HSE gives antiperovskite Co3InN (on the lattice of Co3PdN) (remark: without LO-TO splitting) a maximum zone-center phonon frequency (no LO-TO splitting) of 571 cm⁻¹.